Calculated properties

| Compound | Symmetry | Theory | Remark | Formation energy per atom [eV per atom] |
|---|---|---|---|---|
| MoNb2N3 | P4/mmm, tetragonal | revPBE | doubtful: it includes the strain energy of another functional's geometry | -0.7 |
| AsGaSe2Te | R3m, rhombohedral | vdW-DF-C09 | doubtful: it includes the strain energy of another functional's geometry | -0.2 |
| Fe3PtCo2 | P4/mmm | PBE | - | -0.1 |
| Pb2HgGa2O6 | R-3m, rhombohedral | r2SCAN | doubtful: it includes the strain energy of another functional's geometry | -1.2 |
| ScInAl2O6 | R3 | PBE | doubtful: it includes the strain energy of another functional's geometry | -2.7 |
| LiPd4Au2Cd | Pmmm, orthorhombic | PBE | doubtful: it includes the strain energy of another functional's geometry | -0.2 |
| SnReS2Se2 | P3m1, trigonal | rev-vdW-DF2 | - | -0.1 |
| Au3In2Sb | C2/m | PBE | - | -0.1 |